crystal & system & theory & formed C-Si bond length in the final state (FS) [Å] \\
\hline
otherwise H-covered 3C-SiC(001)-2×1 & reaction C2H2(g) → C2H2* (addition to dangling bonds; one C atom bonds to the bare site) at a bare Si atom, a neighbouring Si bears H, 1.52 nm² cell & r2SCAN+rVV10 & 1.89 \\